According to r2SCAN ΔSCF on r2SCAN+rVV10 geometries, a Cl atom (bonded to C of the surface) of reacted Cl2 (split into CH3Cl (with CH3 from the slab, with no bond to the surface) and Cl (on Si)) on am-SiO2 with a surface concentration of 4.1 Si-CH3 moieties per nm² (coverage 0.69 per nm²) (remark: its lab check passed, but had no case like this; one small patch, and a learned potential made the glass; other products may be lower) has a BE(Cl 2p3/2) relative to E_vac of the surface prior to adsorption (single-line experimental calibration) of 205.03 eV.